First-principles data

compound & case & functional & remark & shortest edge of the pseudocubic cell [Å] & middle edge of the pseudocubic cell [Å] & longest edge of the pseudocubic cell [Å] \\
\hline
tetragonal (P42/nmc) HfO2 with Sc on 9.38% of the cation sites and P on 9.38% of the cation sites & stress-free, one quasi-random Hf26Sc3P3O64 cell & r²SCAN & not checked against measurements; the tetragonal cell is distorted, and is tetragonal only on average & 5.015 & 5.110 & 5.184 \\
tetragonal P42/nmc ZrO$_2$ with Ba substituting 6.25% of the cation sites and charge-compensating vacancies on 3.12% of the O sites & film constrained in plane to the (111) net of the polar phase, biaxially strained by 0%, own lowest-energy orientation, alloy modeled by one Zr$_{30}$Ba$_2$O$_{62}$ SQS & GGA-PBEsol & not checked against measurements; the tetragonal cell is distorted, and is tetragonal only on average & 5.108 & 5.137 & 5.184 \\
Si-substituted ZrO$_2$ with the tetragonal P42/nmc structure and an Si cation fraction of 6.25% & film constrained in plane to the (111) net of the polar phase, biaxially strained by -2%, own lowest-energy orientation, alloy modeled by one Zr$_{30}$Si$_2$O$_{64}$ SQS & LDA & not checked against measurements & 5.003 & 5.004 & 5.158 \\
monoclinic (P21/c) Hf0.5Zr0.5O2 with Gd on 12.5% of the cation sites and compensating vacancies on 3.12% of the O sites & stress-free, one quasi-random Hf14Zr14Gd4O62 cell & GGA-PBEsol & not checked against measurements & 5.165 & 5.220 & 5.316 \\
antipolar orthorhombic (Pbca) ZrO2 with Y on 6.25% of the cation sites and compensating vacancies on 1.56% of the O sites & clamped to the polar phase's (001) plane at +3% biaxial strain, in its own lowest orientation, one quasi-random Zr30Y2O63 cell & GGA-PBEsol & not checked against measurements & 4.916 & 5.218 & 5.423 \\
La-doped monoclinic HfO$_2$ (P21/c) with La on 6.25% of cation sites and charge-compensating vacancies on 1.56% of O sites & film constrained in plane to the (001) net of the polar phase, biaxially strained by +2%, own lowest-energy orientation, alloy modeled by one Hf$_{30}$La$_2$O$_{63}$ SQS & LDA & not checked against measurements & 5.101 & 5.103 & 5.315 \\
(Sc, Ta) co-doped monoclinic HfO$_2$ (P21/c) with 3.12% Sc and 3.12% Ta on the cation sites & fully relaxed, single Hf$_{30}$ScTaO$_{64}$ SQS & LDA & not checked against measurements & 5.043 & 5.136 & 5.209 \\
monoclinic (P21/c) ZrO2 with Si on 6.25% of the cation sites and Ti on 6.25% of the cation sites & stress-free, one quasi-random Zr28Si2Ti2O64 cell & r2SCAN+rVV10 & not checked against measurements; the monoclinic phase is strongly distorted & 5.099 & 5.108 & 5.338 \\
antipolar o-Hf$_{0.5}$Zr$_{0.5}$O$_2$ (Pbca) with 6.25% Sc cation substitution compensated by 1.56% vacancies on the O sublattice & film constrained in plane to the (001) net of the polar phase, biaxially strained by +3%, own lowest-energy orientation, alloy modeled by one Hf$_{15}$Zr$_{15}$Sc$_2$O$_{63}$ SQS & r²SCAN & not checked against measurements & 4.913 & 5.202 & 5.415 \\
HfO$_2$ (Pbcn, SG 60) with tin at 12.5% of cation sites & fully relaxed, single Hf$_{28}$Sn$_4$O$_{64}$ SQS & LDA & not checked against measurements & 4.874 & 5.146 & 5.641 \\
polar Pca2₁ orthorhombic HfO$_2$ & coherent with the (111) plane of the polar phase at +2% biaxial strain, in its own most stable orientation & r2SCAN+rVV10 & not checked against measurements & 5.060 & 5.076 & 5.281 \\
HfO$_2$:Y,Gd (P21/c monoclinic), Y on 3.12% and Gd on 3.12% of cation sites, compensating vacancies on 1.56% of O sites & fully relaxed, single Hf$_{30}$YGdO$_{63}$ SQS & HSE06 & not checked against measurements & 5.148 & 5.196 & 5.317 \\
Y-doped monoclinic Hf$_{0.5}$Zr$_{0.5}$O$_2$ (P21/c) with Y on 12.5% of cation sites and charge-compensating vacancies on 3.12% of O sites & film constrained in plane to the (001) net of the polar phase, biaxially strained by +2%, own lowest-energy orientation, alloy modeled by one Hf$_{14}$Zr$_{14}$Y$_4$O$_{62}$ SQS & r²SCAN & not checked against measurements & 5.184 & 5.192 & 5.378 \\
Sc-doped monoclinic ZrO$_2$ (P21/c) with Sc on 6.25% of cation sites and charge-compensating vacancies on 1.56% of O sites & film constrained in plane to the (001) net of the polar phase, biaxially strained by -2%, own lowest-energy orientation, alloy modeled by one Zr$_{30}$Sc$_2$O$_{63}$ SQS & LDA & not checked against measurements & 4.915 & 5.097 & 5.328 \\
tetragonal (P42/nmc) ZrO2 with Ca on 6.25% of the cation sites and compensating vacancies on 3.12% of the O sites & clamped to the polar phase's (111) plane at -2% biaxial strain, in its own lowest orientation, one quasi-random Zr30Ca2O62 cell & r2SCAN+rVV10 & not checked against measurements; the tetragonal cell is distorted, and is tetragonal only on average & 5.103 & 5.117 & 5.140 \\
tetragonal (P42/nmc) ZrO2 with Y on 12.5% of the cation sites and compensating vacancies on 3.12% of the O sites, with the dopants clustered on neighbouring sites & fully relaxed Zr$_{28}$Y$_4$O$_{62}$ supercell & HSE06 & not checked against measurements & 5.113 & 5.114 & 5.169 \\